DFT results

Co1 Ta1 W2 (space group F4̄3m, cubic), neutral tungsten monovacancy (next to 4 Co and 4 W), 32-atom supercell, elemental reference states / PBEsol (remark: not the ground state) / formation energy: 2.63 eV
W2MoSi6 (space group C222), neutral Mo-on-Si antisite (next to 3 Mo, 5 Si and 2 W), 36-atom cell, from the pure elements / LDA (remark: doubtful: it includes the strain energy of another functional's geometry) / formation energy: 2.73 eV
ordered Al₀.₂₅In₀.₇₅P (space group P4̄3m, cubic), neutral indium monovacancy, 32-atom supercell, elemental reference states / RPBE (remark: doubtful: it includes the strain energy of another functional's geometry) / formation energy: 3.65 eV
GaAlAs2 (space group P1), neutral Al vacancy (site 3 of 3), 24-atom cell, from the pure elements / LDA / formation energy: 3.78 eV
ordered In₀.₈Ga₀.₂P (space group Cm, monoclinic), neutral gallium-on-indium antisite defect (site 3 of 4), 30-atom supercell, elemental reference states / PBE (remark: doubtful) / formation energy: -0.29 eV
Al5 Co2 (space group P6₃/mmc, hexagonal), neutral aluminum monovacancy (next to 6 Al and 6 Co), Al-rich limit, 28-atom supercell / LAK (remark: doubtful: it includes the strain energy of another functional's geometry) / formation energy: 2.65 eV
Sn2Si3C4Ge (space group Cm), neutral Ge-on-Si antisite (site 2 of 3), 30-atom cell, from the pure elements / PBE / formation energy: 1.00 eV
2H-SiC, neutral silicon monovacancy, Si-rich limit, 36-atom supercell / PBE / formation energy: 7.49 eV
Al6 Ta1 W1 (space group P4/mmm, tetragonal), neutral tantalum monovacancy, 32-atom supercell, elemental reference states / PBEsol / formation energy: 1.80 eV
Bi6 Se5 Te1 (space group P3m1, trigonal), neutral selenium monovacancy (site 2 of 5), 36-atom supercell, elemental reference states / PBEsol+D3(BJ) (remark: doubtful: it includes the strain energy of another functional's geometry) / formation energy: 2.18 eV
ordered Hf₀.₂₅Ti₀.₇₅O₂ (space group Cmmm, orthorhombic), neutral hafnium-on-titanium antisite defect (site 1 of 2), 24-atom supercell, elemental reference states / TPSS (remark: doubtful: it includes the strain energy of another functional's geometry) / formation energy: -1.15 eV
alpha-quartz GeO₂ (space group P3₂21, trigonal), neutral native germanium interstitial, Ge-rich limit, 27-atom supercell / r2SCAN (remark: doubtful: it includes the strain energy of another functional's geometry) / formation energy: 3.53 eV
CuAu-ordered Ga₀.₅Al₀.₅N, neutral gallium-on-aluminum antisite defect, 32-atom supercell, elemental reference states / PBEsol / formation energy: 1.76 eV
ordered Sn₀.₂₅Ge₀.₇₅S (space group Pm, monoclinic), neutral sulfur monovacancy (site 1 of 4), 32-atom supercell, elemental reference states / LDA (remark: doubtful: it includes the strain energy of another functional's geometry) / formation energy: 2.38 eV
pyrite-type NiS₂, neutral nickel monovacancy, Ni-rich limit, 24-atom supercell / PBEsol / formation energy: 1.04 eV
GaAl3P4 (space group P1), neutral Ga-on-P antisite (site 2 of 4), 32-atom cell, from the pure elements / PET-OMat-S (machine-learned potential) / formation energy: 3.28 eV